Simulation summary

Crystal & Symmetry & Case & Functional & Remark & Result \\
\hline
Cd5Zn2S6Se & R3m & neutral Zn vacancy (next to 1 S and 3 Se), 42-atom cell & LDA & doubtful: the moment doesn't fit the electron count, so bands are partly filled on this k-mesh & total spin magnetic moment of the cell 0.971 Bohr magnetons; max. atomic spin moment m$_s$ 0.190 Bohr magnetons \\
(0 0 1)-oriented potassium cyanide surface & Pmmn & 15.8 Å film & N12-SX & - & calculated lowest direct band-gap energy E$_{dir}$ 6.625 eV \\
CaMo$_2$Ge$_2$C & P4/mmm & - & r2SCAN & - & lattice parameter along the a axis 4.194 Å; unit-cell edge length c 5.661 Å \\
Heusler ScCu$_2$Ga & - & Lu$_{\mathrm{Sc}}$ center, 1 in 8 & HSE06 & - & N(E) within ~0.4 eV of E$_F$ 0.257 states/eV per atom \\
CsMg$_3$CdAs$_3$ & Pmm2 & neutral As$_{\mathrm{Mg}}$ center (site 1 of 3), 32-atom cell, from the pure elements & PBEsol & - & formation energy 2.1 eV \\
(11$\bar{2}$0)-oriented CdInAsS surface & R3m & 10.6 Å film & HISS & - & electron affinity (EA) 3.9 eV \\
Bi$_2$Si$_3$O$_9$ & P6$_3$/m & W$_{\mathrm{Si}}$ center, 1 in 6 & HSE06 & - & unit-cell edge length c 9.835 Å; average distance from the impurity site to the 4 nearest atoms 1.925 Å; relative change in volume per atom 1.754 % \\
(1 1 0)-oriented PdCuAl$_2$ surface & Fm$\bar{3}$m & 12.7 Å film & PBEsol & - & N(E) within ~0.2 eV of E$_F$ 0.294 states/eV per atom \\
Hg2Mg4SSe5 & Cm & - & PBEsol & - & enthalpy of formation -0.9 eV per atom \\
Hf$_3$TiC$_2$N$_2$ & P4/mmm & - & PBEsol & - & N(E) within ~0.4 eV of E$_F$ 0.278 states/eV per atom \\
Rh$_2$Pd & P$\bar{3}$m1 & - & HSE06 & - & N(E) within ~0.2 eV of E$_F$ 1.077 states/eV per atom; average Fermi velocity 4.746 10⁵ m/s \\
Pd$_3$In & P6$_3$/mmc & neutral In$_{\mathrm{Pd}}$ center, 24-atom cell, Pd-rich & PBEsol & doubtful & formation energy 0.8 eV \\
RbK2H2F (001) surface & I4/mmm & 8.4 Å film & r2SCAN & - & surface formation energy 0.2 J/m2 \\
TaMoW$_2$Se$_8$ & Pmm2 & - & MACE-MPA-0 (machine-learned potential) & doubtful: it includes the strain energy of another functional's geometry & enthalpy of formation -0.6 eV per atom \\
(1 0 0)-oriented D0a TiCu$_3$ surface & - & 8.5 Å film & rev-vdW-DF2 & - & N(E) within ~0.2 eV of E$_F$ 0.825 states/eV per atom \\
Fe5Si & Cmmm & - & PBEsol & - & N(E) within ~0.2 eV of E$_F$ 0.831 states/eV per atom; spin polarization near the Fermi level 28.72 %; shear modulus (VRH average) 108.1 GPa; E$_{Hill}$ 280.7 GPa; max. atomic spin moment m$_s$ 2.229 Bohr magnetons; VRH Poisson's ratio 0.299 \\
Ta$_2$V$_2$C$_3$ & C2/m & - & r2SCAN & - & smallest interatomic separation 2.026 Å \\
BaOsF6 & R-3 & (11-20) surface, 7.5 Å film & AM05 & - & WF 4.8 eV \\
HfTi4MoN6 & C2/m & (100) surface, 9.1 Å film & r2SCAN & - & WF 3.4 eV \\
HfIrGe & P6$_3$mc & neutral Hf$_{\mathrm{Ge}}$ center, 36-atom cell & BEEF-vdW & - & N(E) within ~0.4 eV of E$_F$ 0.527 states/eV per atom \\
4H-SnS2 & P63mc & Re substituting for Sn, 1 in 8 & PET-OMat-S (machine-learned potential) & doubtful: it includes the strain energy of another functional's geometry & energy of substitution 0.9 eV \\
molybdenum monoboride & C2/c & Zr$_{\mathrm{Mo}}$ center, 1 in 14 & r²SCAN+SOC & - & energy of substitution -0.6 eV \\
Nb5Fe & C2/m & - & HSE12s & - & total magnetic moment per atom 0.2 μB per atom \\
Ag$_4$CuIn & P4/mmm & Au$_{\mathrm{Ag}}$ center (13-fold site), 1 in 16 & HSE06 & - & N(E) within ~0.4 eV of E$_F$ 0.256 states/eV per atom \\